DFT results

We ran r2SCAN on Y3Zn2Ga [C2/m] and found that its mean atomic volume is 22.7 A^3/atom.
We ran HSE06+D3 on a sheet of Hf4ZrS10 [C2/m] (2 layers) and found that its calculated band gap is 1.99 eV.
We ran LDA on Br replacing S (site 1 of 4) in Mo3 S4 Se4 Ti1 [P3m1] (on 1 of 16 sublattice sites) (remark: doubtful: it includes the strain energy of another functional's geometry) and found that its substitutional energy is 1.19 eV.
When a neutral N vacancy (site 4 of 8) in Y3Sc2In3N8 [Cm] (32-atom cell, from the pure elements) is calculated with HSE06 (remark: doubtful: it includes the strain energy of another functional's geometry), the defect formation energy is 2.69 eV.
When Co substituting for Ni in Ca2Rh3Ni [R-3m] (1 in 4) is calculated with MACE-MPA-0 (machine-learned potential), the substitutional energy is 0.46 eV.
We ran r2SCAN on the (100) surface of AgNbSe3 [Cmcm] (5.2 Å film) and found that its average nearest-neighbor distance is 2.534 Å, its z_max − z_min of the slab's atomic positions is 3.978 Å and its shortest interatomic distance is 2.403 Å.
We ran HISS on Al3 Cu1 Ti2 [R3̄m] and found that its density of states within about 0.4 eV of the Fermi energy is 0.557 states/eV per atom.
When O substituting for N (site 2 of 4) in YScN2 [P2/m] (1 in 12) is calculated with HSE06, the calculated widest gap in the density of states around E_F is 0.978 eV and the calculated gap between the highest occupied and lowest unoccupied levels is 0.000 eV.
When C1 La6 O5 [C2/m] is calculated with HSE06, the calculated band gap is 0.00 eV.
We ran r2SCAN on C4 N1 Ti4 W1 [R3̄m] and found that its unit-cell edge length a is 3.046 Å and its lattice parameter c is 37.43 Å.
We ran r2SCAN-L on Cd substituting for Ni in Ni3Si [Pm-3m] (1 in 24) (remark: doubtful: it includes the strain energy of another functional's geometry) and found that its substitutional energy is 2.16 eV.
When a neutral Pb vacancy defect (site 2 of 2) in O6 Pb2 Sn1 Ti1 [R3] (supercell of 30 atoms) is calculated with PBEsol, the calculated widest gap in the density of states around E_F is 1.709 eV and the calculated gap between the highest occupied and lowest unoccupied levels is 1.709 eV.